DFT results

When bis(N,N'-diisopropylacetamidinato)cobalt adsorbed on a full inhibitor layer of (dimethylamino)trimethylsilane (bound by SiMe3(NMe2) + H* → SiC3H9* + C2H7N; 2.8 per nm²) on amorphous SiO2 with 4.1 OH per nm² (1.45 nm² cell, gas at 10 Pa) is calculated with transition-state theory on HSE06-D3(BJ)//r2SCAN+rVV10 (remark: not checked against measurements; one patch of a glass that a learned potential made; the slab has a lower form; with estimated vibrations), the log10 of the equilibrium fractional coverage by the intact molecule, ignoring reactions (250 °C) is -8.6.

We ran transition-state theory on ωB97M-V//r2SCAN+rVV10 on H2 adsorbed on amorphous HfO2 with 6.7 OH per square nanometre, following O-H* + MoO2Br2 → O-MoO2Br* + HBr (1.19 nm² cell, gas at 10 Pa) (remark: not checked against measurements; one patch of a glass that a learned potential made) and found that its log10 of the equilibrium fractional coverage by the intact molecule, ignoring reactions (250 °C) is -7.2.

When dimethylbis(methylcyclopentadienyl)hafnium adsorbed on a full inhibitor layer of aniline (bound by aniline → C6H6N* + ½ H2; 2.7 per nm²), less one molecule per cell, on pristine W(110) (1.48 nm² cell, gas at 10 Pa) is calculated with transition-state theory on rev-vdW-DF2//r2SCAN+rVV10 (remark: not checked against measurements; with estimated vibrations), the log10 of the equilibrium fractional coverage by the intact molecule, ignoring reactions (250 °C) is -5.6.

We ran transition-state theory on rev-vdW-DF2//r2SCAN+rVV10 on bis(ethylcyclopentadienyl)ruthenium adsorbed on a full inhibitor layer of p-toluidine (bound by toluidine → C7H8N* + ½ H2; 5.6 per nm²), less one molecule per cell, on clean TiN(100) (1.78 nm² cell, gas at 10 Pa) (remark: not checked against measurements; with estimated vibrations) and found that its log10 of the equilibrium fractional coverage by the intact molecule, ignoring reactions (250 °C) is -8.9.

When bis(cyclopentadienyl)dimethylhafnium adsorbed on a full inhibitor layer of 3-hexyne (bound by hexyne → C6H9* + ½ H2; 3.2 per nm²) on pristine Ru(0001) (1.57 nm² cell, gas at 10 Pa) is calculated with transition-state theory on r2SCAN+rVV10 (remark: not checked against measurements; with estimated vibrations), the log10 of the equilibrium fractional coverage by the intact molecule, ignoring reactions (250 °C) is -8.2.